Calculated properties

r2SCAN meta-GGA run on tetragonal Fe2CrCSn (P4/mmm), -2% isotropic strain within the (001) plane finished: computed Eg = 0.00 eV
HSE06 hybrid DFT run on orthorhombic intermetallic Sc2CoRh3Sn2 (Fmmm), under uniaxial strain of +3% in the [100] direction, other dimensions fixed finished: computed Eg = 0.00 eV